When a surface Hf atom (bonded to 5 O and F, and to N of the adsorbate; 3.4 Å below the adsorbate-free surface's top heavy atom) beside intact adsorbed trisilylamine on amorphous HfO2 with 6.7 F per nm² (coverage 0.84 per nm²) is calculated with HSE06 ΔSCF on r2SCAN+rVV10 geometries (remark: its lab check passed, but had no case like this; one small patch, and a learned potential made the glass; the surface is metastable, as it has a lower form; less sure for a transition metal in a compound), the core-level Hf 4f7/2 binding-energy shift (relative to the substrate's own line) is 0.51 eV.